Simulation summary

HISS run on monoclinic hafnia, arsenic dopant on a hafnium site, total magnetic moment 1 μB for q = -2 and 0 μB for q = -3 (remark: one charge is never the lowest (negative U); the same atoms are lower as another defect; such values missed their lab check) finished: vertical photoionization energy for electron emission from charge state -3 = 2.06 eV